First-principles data

bare amorphous Al2O3, Cl atom (bonded to Al of the surface; one of 2 alike) of reacted SiCl4 (split into Cl2Si (on O) and 2 × Cl (on Al)), coverage 0.90 per nm²
functional: r2SCAN+rVV10
remark: one small patch, and a learned potential made the glass; other products may be lower
bond length Cl-Al (to the surface): 2.20 Å
height above the adsorbate-free surface's top heavy atom: 0.5 Å

bare RuAl(110) surface, Cl atom (bonded to Al and 2 Ru of the surface) of reacted TiCl4 (split into Cl3Ti (on Al and Ru) and Cl (on Al and Ru)), coverage 1.00 per nm²
functional: r2SCAN+rVV10
remark: other products may be lower
bond length Cl-Al (to the surface): 2.41 Å
shortest bond length Cl-Ru (to the surface): 2.48 Å
longest bond length Cl-Ru (to the surface): 2.50 Å
height above the adsorbate-free surface's top heavy atom: 1.9 Å

bare Al(111) surface, Cl atom (bonded to Al of the surface) of reacted HCl (split into Cl (on Al) and H (on Al)), coverage 0.91 per nm²
functional: r2SCAN+rVV10
remark: other products may be lower
bond length Cl-Al (to the surface): 2.18 Å
height above the adsorbate-free surface's top heavy atom: 2.6 Å

bare NiAl(110) surface, Cl atom (bonded to Al, and to Al of the surface) of intact adsorbed AlMe2Cl, coverage 1.08 per nm²
functional: r2SCAN+rVV10
bond length Cl-Al: 2.36 Å
bond length Cl-Al (to the surface): 2.34 Å
height above the adsorbate-free surface's top heavy atom: 2.5 Å

gaseous chlorodimethylaluminium dimer ([AlMe2Cl]2), Cl atom (bonded to 2 Al; one of 2 alike), isolated molecule
functional: r2SCAN+rVV10
bond length Cl-Al: 2.31 Å

bare AlN(10-10), Cl atom (bonded to Al of the surface) of reacted SiH2Cl2 (split into ClH2Si (on Al and N) and Cl (on Al)), coverage 1.08 per nm²
functional: r2SCAN+rVV10
remark: other products may be lower
bond length Cl-Al (to the surface): 2.18 Å
height above the adsorbate-free surface's top heavy atom: 2.2 Å

bare Rh(111), Cl atom (in AlCl2; bonded to Al, and to Rh of the surface) of reacted AlCl3 (split into AlCl2 (on Rh) and Cl (on Rh)), coverage 1.01 per nm²
functional: r2SCAN+rVV10
remark: other products may be lower
bond length Cl-Al: 2.23 Å
bond length Cl-Rh (to the surface): 2.47 Å
height above the adsorbate-free surface's top heavy atom: 2.6 Å

pristine (-111) facet of m-ZrO2, Cl atom (in AlCl2; bonded to Al, and to Zr of the surface) of reacted AlCl3 (split into AlCl2 (on O and Zr) and Cl (on Zr)), coverage 0.75 per nm²
functional: r2SCAN+rVV10
remark: other products may be lower
bond length Cl-Al: 2.24 Å
bond length Cl-Zr (to the surface): 2.72 Å
height above the adsorbate-free surface's top heavy atom: 1.3 Å

bare TiN(100) surface, Cl atom (bonded to Al, and to Ti of the surface; one of 3 alike) of intact adsorbed AlCl3, coverage 0.86 per nm²
functional: r2SCAN+rVV10
bond length Cl-Al: 2.15 Å
bond length Cl-Ti (to the surface): 2.87 Å
height above the adsorbate-free surface's top heavy atom: 2.7 Å

Ir(111), with a quarter layer of O in fcc hollows (2×2), Cl atom (bonded to Al, and to Ir of the surface) of intact adsorbed AlCl3, coverage 0.98 per nm²
functional: r2SCAN+rVV10
bond length Cl-Al: 2.26 Å
bond length Cl-Ir (to the surface): 2.44 Å
height above the adsorbate-free surface's top heavy atom: 1.2 Å

hydroxyl-covered wurtzite-type ZnO(0001) bearing 5.6 bridge-bonded OH groups per square nanometer, Cl atom (in AlCl2; bonded to Al) of the adsorbed product of the step O-H* + AlCl3 → O-AlCl2* + HCl, coverage 0.92 per nm²
functional: r2SCAN+rVV10
remark: the slab has an unscreened polarization field; the product may have lower forms
bond length Cl-Al: 2.12 Å
height above the adsorbate-free surface's top heavy atom: 3.4 Å

amorphous SiO2 with a surface OH density of 4.1 nm⁻², Cl atom (bonded to Al; accepting an H bond from O) of intact adsorbed AlMe2Cl, coverage 0.69 per nm²
functional: r2SCAN+rVV10
remark: one small patch, and a learned potential made the glass; the surface is metastable, as it has a lower form
bond length Cl-Al: 2.23 Å
hydrogen-bond length from H to its acceptor (accepted from O): 2.20 Å
height above the adsorbate-free surface's top heavy atom: 1.6 Å

bare amorphous InGaZnO4 substrate, Cl atom (bonded to Al, and to Zn of the surface) of intact adsorbed AlCl3, coverage 0.86 per nm²
functional: r2SCAN+rVV10
remark: one small patch, and a learned potential made the glass
bond length Cl-Al: 2.43 Å
bond length Cl-Zn (to the surface): 2.24 Å
height above the adsorbate-free surface's top heavy atom: 0.6 Å

amorphous HfO2 with 6.7 OH per nm², Cl atom (bonded to Al; accepting an H bond from O) of intact adsorbed AlMe2Cl, coverage 0.84 per nm²
functional: r2SCAN+rVV10
remark: one small patch, and a learned potential made the glass
bond length Cl-Al: 2.26 Å
hydrogen-bond length from H to its acceptor (accepted from O): 2.15 Å
height above the adsorbate-free surface's top heavy atom: 0.5 Å